{"compound": "amorphous HfO2 with 6.7 F per nm²", "system": "surface Hf atom (bonded to 5 O and F, and to Cl of the adsorbate; 3.4 Å below the adsorbate-free surface's top heavy atom) beside intact adsorbed AlCl3, coverage 0.84 per nm²", "method": "PBEsol ΔSCF on r2SCAN+rVV10 geometries", "remark": "its lab check passed, but had no case like this; one small patch, and a learned potential made the glass; the surface is metastable, as it has a lower form; less sure for a transition metal in a compound", "Hf 4f7/2 core-level shift with respect to the substrate line [eV]": 0.56}
{"compound": "clean (0001) surface of hexagonal La2O3", "system": "Hf atom (bonded to 3 N and 5 C, and to O of the surface) of intact adsorbed HfCp(NMe2)3, adsorbate coverage of 0.83 per nm²", "method": "r2SCAN ΔSCF on r2SCAN+rVV10 geometries", "remark": "not checked against measurements; a little less sure, as it converged slowly; less sure for a transition metal in a compound", "Hf 4f7/2 XPS chemical shift relative to hafnium bonded to 3 N and 5 C in gaseous cyclopentadienyl tris(dimethylamino)hafnium [eV]": 0.05, "final-state (screening) part of the Hf 4f7/2 shift (relative to Hf bonded to 3 N and 5 C in gaseous HfCp(NMe2)3) [eV]": -1.01}